First-principles data

When the B8 baria (11-20) surface (thickness t = 15.0 Å) is calculated with DFT (PBEsol), the E_vac − E_VBM is 2.14 eV. When BaO (Fm-3m) is measured, the ionisation energy is 5 eV (photoemission threshold). When a C dopant on a N site (site 4 of 6) in AlB2N3 in #6 (on 1 of 36 sublattice sites) is calculated with r²SCAN+D3(BJ)-ATM (remark: doubtful: the cell isn't fully relaxed), the net spin magnetisation per cell is 1 μ_B and the maximum local spin moment is 0.381 μ_B. When Ba2Pd3AuSn4 in #115 is calculated with DFT (PBEsol), the DOS within ~0.4 eV of EF is 0.532 states/eV per atom. We ran DFT (PBEsol) on the (110) surface of Sn2HgS3 in I4/mmm (11.5 Å film) and found that its specific surface energy is 0.18 J/m^2. When a Zr dopant on a W site (site 5 of 6) in Ta3W12Mo in #12 (on 1 of 36 sublattice sites) is calculated with DFT (r2SCAN), the DOS within ~0.4 eV of EF is 0.412 states/eV per atom. When a Ni dopant on a Ti site in α-TiAu (on 1 of 16 sublattice sites) is calculated with SG4, the DOS within ~0.4 eV of EF is 0.722 states/eV per atom. When a neutral Mn vacancy in Mn2FeC6N6 in P-31m (30-atom cell) is calculated with DD-r²SCANH (remark: doubtful), the computed max. energy gap near EF is 2.707 eV. When a neutral Sn-site vacancy (site 5 of 5) in Sn5Ge9Si2 in #8 (48-atom simulation cell) is calculated with hybrid DFT (HSE06), the DOS within ~0.4 eV of EF is 0.142 states/eV per atom.